{"formula": "Gd4Ba3O9", "sg": "No. 146", "case": "temperature: 300", "xc": "Boltzmann equation in PET-OMat, on a structure that the potential relaxed and DFT didn't", "mean lattice thermal conductivity at 300 K by the Boltzmann equation in a learned potential [W/(m K)]": 1.68, "mean lattice thermal conductivity with one isotope of each element at 300 K by the Boltzmann equation in a learned potential [W/(m K)]": 1.68, "mean width of the phonons, as a share of their frequency, at 300 K by the Boltzmann equation in a learned potential [%]": 4.99, "share of the lattice thermal conductivity that is tunnelling between modes at 300 K by the Boltzmann equation in a learned potential [%]": 28.58, "share of the heat-carrying phonons' scattering that is by four-phonon collisions at 300 K by the Boltzmann equation in a learned potential [%]": 10.3, "free path beyond which half of the heat is carried at 300 K by the Boltzmann equation in a learned potential [nm]": 12.1}